DFT results

Formula; Symmetry; System; Method; Calculated Eg [eV]; measured
AgRhS2; R-3m; start: r²SCAN; GW (G0W0 from r2SCAN); 1.34; -
BST 50/50; R3m; -; HSE06; 3.73; Ba0.5Sr0.5TiO3 (alloy, Pm-3m): optical gap = 3.2 eV (film, spin-coated at 8000 rpm on Si(100), annealed 850 C, reflectance Tauc plot)
barium calcium oxide (Ba3CaO4); Amm2; -; HSE06; 3.75; -
Al8P2S9; C2; -; HSE06; 2.76; -